According to PBEsol, Li2PtH6(111) (Fm-3m, No. 225) (15.3 Å film) has an EA of 3.16 eV. At the HSE06 level, Cs3ClBr2(10-10) (P-3m1, No. 164) (8.7 Å film) shows an EA of 1.54 eV. According to r²SCAN+rVV10, Pb4SSe3(001) (P21/m, No. 11) (12.1 Å film) has an EA of 3.28 eV. According to r²SCAN+D4, In4P3As(11-20) (R3m, No. 160) (6.3 Å film) has an EA of 4.47 eV.